With WC, we obtain for AuGaO2 (space group P63/mmc) a N(E) within ~0.2 eV of EF of 0.108 states/eV per atom.

With GW (G0W0 from HSE06), we obtain for NaNCO (space group Pm) a calculated bandgap of 8.4 eV.